DFT-r2SCAN run on triclinic In5GaAs3PSb2 in P1, +2.4% biaxial strain in the (010) plane, other dimensions held (remark: without LO-TO splitting) finished: highest zone-center phonon = 283 cm-1